{"formula": "C4H12N2O10P2V2", "sg": "P2_1/c", "xc": "r2SCAN+U+rVV10", "mean Bader basin volume (N) [Å³]": 10.0, "mean Bader basin volume (H) [Å³]": 4.5, "mean Bader basin volume (V) [Å³]": 8.0, "mean Bader basin volume (C) [Å³]": 7.8, "mean Bader basin volume (P) [Å³]": 2.7, "mean Bader basin volume (O) [Å³]": 15.6}
{"formula": "TiSnS2", "sg": "P63/mmc", "xc": "r2SCAN", "mean Bader basin volume (Ti) [Å³]": 9.5, "mean Bader basin volume (Sn) [Å³]": 27.7, "mean Bader basin volume (S) [Å³]": 23.5}
{"formula": "SrRhGa2", "sg": "R-3m", "xc": "r2SCAN", "mean Bader basin volume (Sr) [Å³]": 20.6, "mean Bader basin volume (Rh) [Å³]": 26.7, "mean Bader basin volume (Ga) [Å³]": 20.3}
{"formula": "MnScInS3", "sg": "Cmcm", "xc": "r2SCAN", "mean Bader basin volume (Mn) [Å³]": 12.6, "mean Bader basin volume (Sc) [Å³]": 10.1, "mean Bader basin volume (In) [Å³]": 27.1, "mean Bader basin volume (S) [Å³]": 27.6}